First-principles data

zircon-type ZrSiO₄, (110)-plane biaxial strain: +1% / HSE06+BSE / Eb (lowest direct exciton) 0.895 eV / energy of the first bright exciton 5.809 eV / RI at 589 nm (incl. excitons) 2.042 [measured: unstrained ZrSiO4 (zircon, I41/amd): refractive index = 2 (rounded to one decimal, opacifier crystals in glaze)]
GaIrSrBa in R3m / DFT-PBEsol / (ρλ)_ab 34.02 10⁻¹⁶ Ω m² / Hill-averaged Poisson ratio 0.369 / polycrystalline longitudinal sound velocity 2.356 km s⁻¹ / speed of sound (shear waves, polycrystal) 1.073 km s⁻¹ / Debye characteristic temperature from elastic data 111.6 K